Calculated properties

r2SCAN+U gives Ge1 Ni2 O4 in #227 (T = 600 K) a phonon frequency below which 50% of the heat is carried of 80 cm⁻¹ and a phonon frequency below which 90% of the heat is carried of 186 cm⁻¹.
r2SCAN+U gives SrV2F6 in P-31m (at 300 K) a phonon frequency below which 50% of the heat is carried of 55 cm⁻¹ and a phonon frequency below which 90% of the heat is carried of 142 cm⁻¹.